DFT results

hexagonal LaMg2Cu9 in P63/mmc, No. 194 by r2SCAN meta-GGA -> shear modulus of elasticity 44.4 GPa, tensile modulus 117 GPa, Poisson's ratio 0.32, density 7.14 g/cm^3, hydrostatic bulk modulus 106 GPa, universal anisotropy 0.01
orthorhombic CaRhCu in Imma, No. 74 by r2SCAN meta-GGA -> elastic modulus c11 141 GPa, elastic modulus c12 71.7 GPa, elastic modulus c13 85.4 GPa, elastic modulus c22 191 GPa, elastic modulus c23 83.8 GPa, elastic modulus c33 147 GPa
orthorhombic MoRu3P2 in Pmc21, No. 26 by r2SCAN meta-GGA -> 4d-projected electron count per Mo site in the occupied bands 5.3, barycentre of the filled part of the Mo 4d band referenced to the Fermi energy -2.86 eV, 4d-projected electron count per Ru site in the occupied bands 7.2, barycentre of the filled part of the Ru 4d band referenced to the Fermi energy -3.13 eV, 3p-projected electron count per P site in the occupied bands 3.3, barycentre of the filled part of the P 3p band referenced to the Fermi energy -5.72 eV
tetragonal Sr8Fe8O23 in I4/mmm, No. 139 by r2SCAN+U -> d ln μ/d ln V of the magnetic moment μ 0.21, hydrostatic bulk modulus 156 GPa